Calculated properties

Formula & Symmetry & Method & Result \\
\hline
K2NaPuBr6 & P21/c & r²SCAN+rVV10 & Pu spin moment magnitude (with SOC) 4.62 Bohr magnetons; total spin moment M$_{spin}$ with spin–orbit coupling (SOC) 4.85 μB per formula unit \\
CaAu2Zn2Ga2 & R-3m & r²SCAN & second-order elastic constant C$_{11}$ 151 GPa; second-order elastic constant C$_{12}$ 77.7 GPa; second-order elastic constant C$_{13}$ 51.7 GPa; second-order elastic constant C$_{33}$ 72.0 GPa; second-order elastic constant C$_{44}$ 8.0 GPa; second-order elastic constant C$_{14}$ -2.9 GPa \\
Y3Co3Cu & Cmcm & r²SCAN & V/N 18.7 Å^3/atom \\
YAuTe$_2$ & #8 & r²SCAN+rVV10 & second-order elastic constant C$_{46}$ 8.5 GPa \\